amorphous Ga-Zn mixed oxide with a molar Ga-to-Zn ratio of 2:1, Ga atom (bonded to 5 O; 2.59 Å from the defect) at interstitial H (charge -1; as a hydroxyl; nearest metals Ga at 2.4 Å, Ga at 2.6 Å, Ga at 2.9 Å, Zn at 3.0 Å and Ga at 3.1 Å) | DFT-r2SCAN (remark: not checked against measurements; a learned potential made the glass; metals trap two of the electrons; without the cell's charged background, about 0.2 eV higher per unit of positive charge; with the core hole its sign may differ) | initial-state Ga 1s binding-energy shift (relative to its element's mean in the defect-free film) 0.26 eV | initial-state Ga 1s binding-energy shift (relative to the same atom without the defect) 0.42 eV
amorphous Ga-Zn mixed oxide with a molar Ga-to-Zn ratio of 1:1, Ga atom (with a share of the trapped electrons; neighbours O at 1.87, 1.92 and 1.93 Å; nearest metal Ga at 2.64 Å; 1.58 Å from the defect) at an O vacancy (charge 0; the missing O was bonded to 3 Ga; nearest metals Ga at 1.6 Å, Ga at 1.7 Å, Ga at 2.4 Å, Zn at 3.0 Å and Zn at 3.4 Å) | DFT-r2SCAN (remark: not checked against measurements; a learned potential made the glass; with the core hole its sign may differ) | initial-state Ga 1s binding-energy shift (relative to its element's mean in the defect-free film) 0.31 eV | initial-state Ga 1s binding-energy shift (relative to the same atom without the defect) 0.13 eV